alpha-quartz silica, B dopant on a Si site; r2SCAN with HSE06 band edges (remark: further charges may be stable); zero phonon line (electron capture at charge 0): 4.86 eV; relaxation energy (electron capture at charge 0): 1.53 eV; mean phonon energy (electron capture at charge 0): 103 meV; lower bound on the Huang Rhys factor (electron capture at charge 0): 14.9; classical barrier to nonradiative capture (electron capture at charge 0): 1.80 eV; emission peak if radiative (electron capture at charge 0): 3.32 eV
Co2TaGa (Fm-3m), (100) surface, ending in half a plane of Co over TaGa; r2SCAN; outer atoms move out from slab middle (Co): -0.18 Å